Calculated properties

PET-OMat-S (machine-learned potential) run on rock salt indium mononitride in #225 finished: bulk modulus = 150 GPa; vs observed: bulk modulus 170 GPa (rocksalt)